* VFe2Ni (space group P4/mmm), neutral Ni vacancy, 32-atom cell: PBEsol (remark: doubtful) electronic DOS in a window of about ±0.4 eV centered on the Fermi energy 0.895 states/eV per atom, spin polarisation near the Fermi level -35.91 %, M_tot per cell 20.15 μB, highest spin moment of any atom 1.772 μB
* tetragonal Ga4Zn3PtBa2 (space group #115), Ag_Pt defect, 1 in 4: r2SCAN electronic DOS in a window of about ±0.4 eV centered on the Fermi energy 0.469 states/eV per atom
* CsSrF3 (space group P4/mbm), neutral F vacancy (2-fold site), 30-atom cell, from the pure elements: r2SCAN+D4 (remark: doubtful: it includes the strain energy of another functional's geometry) defect formation energy 6.58 eV
* trigonal Pb3Se2Te (space group #164): vdW-DF3-opt2 calculated direct band gap 0.493 eV
* monoclinic Au5PdCa6 (space group #12), Zr_Ca defect (next to 6 Au and 2 Pd), 1 in 18: PBEsol electronic DOS in a window of about ±0.4 eV centered on the Fermi energy 0.564 states/eV per atom
* (010)-oriented monoclinic IrTe5 surface (space group #12), 10.2 Å film: PBEsol work function 4.69 eV
* Hf2TiZrO8 (space group I-4), neutral Zr-on-Hf antisite (8-fold site), 48-atom cell: B3LYP calculated width of the largest electronic gap close to EF 5.316 eV, calculated energy gap between occupied and unoccupied states 5.316 eV
* rhombohedral VNb4ZrN6 (space group #146): PBEsol+DMFT largest lasting magnetic moment of any d shell in the paramagnetic regime 0.310 μB, maximum instantaneous local moment of a d shell 1.708 μB